At the r2SCAN meta-GGA level, TlHg₂GaSe₄ (No. 23) shows a ΔE_f of -0.5 eV/atom. According to r²SCANh, Ba₂PbTiO₆ (No. 38) has a ΔE_f of -2.6 eV/atom. According to r²SCAN+rVV10, caesium hydride (No. 227) has a ΔE_f of 0.1 eV/atom. When CsH (Fm-3m) is measured, the formation enthalpy is -56 kJ/mol. According to PBE0, BaPb₂F₆ (No. 71) has a ΔE_f of -3.0 eV/atom. According to r²SCAN+rVV10, TlLaOSe (No. 166) has a ΔE_f of -2.3 eV/atom. At the GGA-PBE level, Cs₃NbSn₅ (No. 63) shows a ΔE_f of -0.2 eV/atom. According to PBE0, caesium trifluoride (No. 166) has a ΔE_f of -1.3 eV/atom. According to GGA-PBE, Cs6PdPt2 (P-62m) has a ΔE_f of 0.0 eV/atom.